| compound | symmetry | method | Rb 4p electron count per atom (filled states) | centre of gravity of the occupied Rb 4p states with respect to the top of the valence band [eV] | Ge 4s electron count per atom (filled states) | centre of gravity of the occupied Ge 4s states with respect to the top of the valence band [eV] | Ge 4p electron count per atom (filled states) | centre of gravity of the occupied Ge 4p states with respect to the top of the valence band [eV] |
|---|---|---|---|---|---|---|---|---|
| monoclinic RbNa$_2$GeF$_8$ | P2/m | DFT-r2SCAN | 6.0 | -6.46 | 0.5 | -6.17 | 0.7 | -3.45 |